{"formula": "ZnWN2", "sg": "R3m", "xc": "r²SCAN+rVV10", "formation energy per atom [eV/atom]": -0.5}
{"formula": "SbAs", "sg": "P63mc", "expt.": "SbAs (allemontite, R-3m): density = 6 g/cm³", "xc": "r²SCAN+rVV10", "ρ [g/cm^3]": 4.58, "E_compound − E_competing phases [meV per atom]": 98, "cohesive energy (E_coh) [eV/atom]": 2.84}
{"formula": "cubic ZnS", "expt.": "electron mass = 0.34 m_e (cubic), hole mass = 0.59 m_e (zincblende, 300 K)", "xc": "r²SCAN", "electron DOS mass [m_0]": 0.196, "smallest principal value of the conduction-band effective mass tensor [m_0]": 0.202, "largest principal value of the conduction-band effective mass tensor [m_0]": 0.202, "CB to CB+1 separation ΔE at the CBM k-point [eV]": 4.27, "hole DOS mass [m_0]": 2.269, "minimum eigenvalue of the hole effective-mass tensor [m_0]": 0.775}
{"formula": "monoclinic barium titanium tin oxide Ba4Ti3SnO12", "sg": "Cm, monoclinic", "xc": "r²SCAN+rVV10", "volume per atom [Å^3/atom]": 13}
{"formula": "hexagonal Sr-Cu-Be compound SrCu2Be3", "sg": "P6/mmm, hexagonal", "xc": "r²SCAN", "volume per atom [Å^3/atom]": 14}
{"formula": "LiMgCd", "sg": "P3m1", "xc": "r²SCAN", "hyperbolic bandwidth [eV]": 0.00, "CIE 1976 a,b chroma": 8, "perceptual lightness L*": 85, "a*": -2, "b* (yellowness/blueness)": -8, "smallest principal plasma frequency ħω_p [eV]": 6.30}
{"formula": "rhombohedral KOCN", "sg": "R3m, rhombohedral", "xc": "r²SCAN", "remark": "without LO-TO splitting", "highest optical phonon frequency at Γ [1/cm]": 2231}
{"formula": "trigonal Ge2SeCl2", "sg": "P-3m1, trigonal", "xc": "HSE06", "theoretical minimum direct band gap [eV]": 1.86}
{"formula": "trigonal Ti5AlC3H", "sg": "P3m1, trigonal", "xc": "r²SCAN+rVV10", "magnetization M [μ_B/atom]": 0.0}
{"formula": "Li2TlLuO4", "sg": "Pmc21", "xc": "r²SCAN", "electronic part of the relative permittivity (ε_el)": 4.37, "min. optical phonon freq. [1/cm]": 47, "frequency of the highest optical mode at the Γ point (LO–TO splitting included) [1/cm]": 678, "vibrational frequency of lithium moving in phase with its own copies [1/cm]": 430}
{"formula": "monoclinic tantalum arsenide TaAs2", "sg": "C2/m, monoclinic", "xc": "vdW-DF3-opt2", "volume per atom [Å^3/atom]": 18}
{"formula": "211 MAX phase Lu2SnC", "xc": "r²SCAN+rVV10, for the best-conducting or the mean polarisation", "photon energy for an interband contribution of 1 to the imaginary permittivity (light polarized along the best-conducting direction or polarization-averaged) [eV]": 0.86, "lowest plasmon resonance energy (max-conductivity or avg. polarization) [eV]": 15.50}
{"formula": "tetragonal Mg-Ga-Al compound MgGaAl", "sg": "I4_1/amd, tetragonal", "xc": "r²SCAN", "α_sol (flat surface) [%]": 15, "−ε_1/ε_2 at 633 nm": 1.21, "R(633 nm) [%]": 82, "T_vis (daylight, 10 nm thick film) [%]": 11}
{"formula": "PNCl2", "sg": "P3121", "xc": "r²SCAN+D4", "magnetization M [μ_B/atom]": 0.0}
{"formula": "Cs2NaSc3Hf2S10", "sg": "Cm", "xc": "r²SCAN+rVV10", "ρ [g/cm^3]": 3.80, "E_compound − E_competing phases [meV per atom]": 38, "cohesive energy (E_coh) [eV/atom]": 5.27}
{"formula": "orthorhombic lithium mercury telluride Li2Hg2Te3", "sg": "Imm2, orthorhombic", "xc": "r²SCAN+rVV10", "volume per atom [Å^3/atom]": 30}